First-principles data

Within HSE06, the beryllium–beryllium complex (Be_Si–Be_Si) in 4H-SiC (4H polytype, charge -1, spin 1/2, on the hexagonal site of Si and the hexagonal site of Si, about C1 symmetry, nucleus: C with 1 Be at 1.80 Å and 3 Si at 1.84 to 1.86 Å, 3.21 Å from the atom with the most spin) is found to have an isotropic ¹³C hyperfine coupling a of 14.5 MHz, an axial ¹³C hyperfine coupling b (A∥ = a + 2b) of 6.67 MHz, a net spin on the atom (in its Voronoi cell) of 0.062 electrons, a net s spin on the atom (in its PAW sphere) of 0.003 electrons and a net p spin on the atom (in its PAW sphere) of 0.037 electrons.
Zinc on a lattice site (Zn_C) in cubic C (space group No. 227) (charge +1, spin 3/2, about Td symmetry, nucleus: C with 4 C at 1.53 to 1.54 Å, 3.72 Å from the atom with the most spin, mean of 12 alike) was studied in r2SCAN on HSE06 geometries (remark: in a test radical the isotropic part was over 25% off the all-electron value), where its isotropic ¹³C hyperfine coupling a equals 1.67 MHz and its axial ¹³C hyperfine coupling b (A∥ = a + 2b) equals 0.62 MHz.